Calculated properties

Q: What does r²SCAN+rVV10 give for Sn adatom on free-standing O-doped 1H-MoSe2 monolayer (one upper-face Se replaced by O) (where it lands from above, in a periodic sheet of 81 atoms)?
A: The HOMO level, with the atom-side vacuum level as zero is -4.30 eV and the lowest unoccupied level relative to vacuum on the atom side is -4.01 eV.

Q: What does r²SCAN+rVV10 give for Hf single atom + 2 V_Se2 (adjacent columns) in free-standing 1H-WSe2 monolayer (where it lands, in a periodic sheet of 77 atoms)?
A: The HOMO level, with the atom-side vacuum level as zero is -4.89 eV and the lowest unoccupied level relative to vacuum on the atom side is -4.14 eV.

Task: estimate the HSE06+rVV10 on r²SCAN+rVV10 geometries result for one Sr atom on a free-standing 1H-MoTe2 monolayer with a top-bottom Te vacancy pair at the closest possible separation (where it lands, in a periodic sheet of 61 atoms).
Answer: HOMO level, with the atom-side vacuum level as zero -4.54 eV and lowest unoccupied level relative to vacuum on the atom side -3.34 eV

Q: What does r²SCAN+rVV10 give for 1T-ZrS2 monolayer, free-standing, with one top-side S point vacancy and one Sr atom (where it lands from above, in a periodic sheet of 47 atoms) (remark: the spin state depends on the k-mesh)?
A: The HOMO level, with the atom-side vacuum level as zero is -4.24 eV and the lowest unoccupied level relative to vacuum on the atom side is -4.14 eV.

Q: What does r²SCAN+rVV10 give for single Fe atom on freestanding monolayer 1H-MoSe2 with one Mo and three adjacent Se atoms removed from the upper face (where it lands from above, in a periodic sheet of 77 atoms)?
A: The HOMO level, with the atom-side vacuum level as zero is -5.20 eV and the lowest unoccupied level relative to vacuum on the atom side is -4.65 eV.

Task: estimate the r²SCAN+rVV10 result for V adatom on free-standing O-doped 1H-WS2 monolayer (one upper-face S replaced by O) (where it lands from above, in a periodic sheet of 81 atoms).
Answer: HOMO level, with the atom-side vacuum level as zero -4.59 eV and lowest unoccupied level relative to vacuum on the atom side -3.92 eV

Q: What does r²SCAN+rVV10 give for one V atom on free-standing monolayer 1T-ZrS2 with two S vacancies, one in each face and as close as they can be (where it lands, in a periodic sheet of 46 atoms)?
A: The HOMO level, with the atom-side vacuum level as zero is -5.24 eV and the lowest unoccupied level relative to vacuum on the atom side is -4.99 eV.

Q: What does r²SCAN+rVV10 give for one Ca atom on a free-standing 1H-MoTe2 monolayer with a top-bottom Te vacancy pair at the closest possible separation (where it lands, in a periodic sheet of 61 atoms)?
A: The HOMO level, with the atom-side vacuum level as zero is -4.39 eV and the lowest unoccupied level relative to vacuum on the atom side is -3.62 eV.

Q: What does r²SCAN+rVV10 give for Sr single atom + 2 V_S2 (adjacent columns) in free-standing 1H-MoS2 monolayer (where it lands, in a periodic sheet of 77 atoms)?
A: The HOMO level, with the atom-side vacuum level as zero is -4.76 eV and the lowest unoccupied level relative to vacuum on the atom side is -4.15 eV.

Task: estimate the r²SCAN+rVV10 result for Zn adatom on free-standing O-doped 1H-MoSe2 monolayer (one upper-face Se replaced by O) (where it lands from above, in a periodic sheet of 81 atoms).
Answer: HOMO level, with the atom-side vacuum level as zero -5.40 eV and lowest unoccupied level relative to vacuum on the atom side -4.15 eV

Task: estimate the HSE06+rVV10 on r²SCAN+rVV10 geometries result for Au single atom on free-standing 1L 1H-MoS2 with an opposite-face S divacancy at minimum separation, at 4% biaxial tensile strain (where it lands, in a periodic sheet of 79 atoms).
Answer: HOMO level, with the atom-side vacuum level as zero -6.00 eV and lowest unoccupied level relative to vacuum on the atom side -4.89 eV

Q: What does r²SCAN+rVV10 give for 1T-PtS2 monolayer, free-standing, with one top-side S point vacancy and one Zr atom (where it lands from above, in a periodic sheet of 47 atoms)?
A: The HOMO level, with the atom-side vacuum level as zero is -5.97 eV and the lowest unoccupied level relative to vacuum on the atom side is -4.16 eV.